First-principles data

* SrPtIn2 (Cmcm): WC (remark: doubtful: it includes the strain energy of another functional's geometry) formation energy -0.70 eV per atom
* (11-20)-oriented wurtzite indium(III) nitride surface (P63mc), d_slab = 3.5 Å: HSE06 hybrid DFT theoretical band gap 1.97 eV; vs lab value: bulk InN (wurtzite, P63mc): band gap 0.7 eV (298 K, approximate)
* KLaTi2O6 (Amm2), P substituting for O (site 3 of 3), 1 in 18: DFT (PBE) lattice constant a 8.754 Å, lattice constant b 5.551 Å, lattice constant c 5.571 Å, mean distance from the doped site to its 2 nearest neighbours 2.432 Å, change in volume per atom 10.07 %
* (010)-oriented beta-NaFeO2-type lithium indium selenide surface, d_slab = 17.1 Å: PBEsol+D3(BJ) electron affinity 4.39 eV
* CdBiO2Br (P21/m): MACE-MPA-0+D3(BJ) (machine-learned potential) bulk modulus 47 GPa
* gold (Au), (111) surface slab, ~12 Å thick, outermost Au replaced by Pt: r2SCAN meta-GGA work function 5.84 eV
* Ti2TaPd3SiGe2 (Pm): SevenNet-0 (machine-learned potential) volume 15.7 Å³ per atom
* orthorhombic chromium monoboride, point defect P_B, site fraction 1/12: DFT (PBEsol) density of states within about 0.4 eV of the Fermi level 0.687 states/eV per atom
* Mn2Fe3 (Fmmm), (010) surface, 3.9 Å film: DFT (PBEsol) (remark: doubtful) work function 4.99 eV
* CuBiOTe (P4/nmm), point defect Va_Bi[0], 32-atom supercell: PBE+U+D3 density of states within about 0.4 eV of the Fermi level 0.250 states/eV per atom
* potassium chloride (KCl), (110) surface slab, ~8 Å thick, outermost K replaced by Na: HSE06 hybrid DFT ionization energy 6.91 eV
* NbW2MoS8 (P-6m2), point defect W_i[0], 36-atom supercell: optB86b-vdW (remark: doubtful: the cells may differ in a second way, such as a distortion that only some of them made, so their differences needn't come from the stated change) density of states within about 0.4 eV of the Fermi level 0.369 states/eV per atom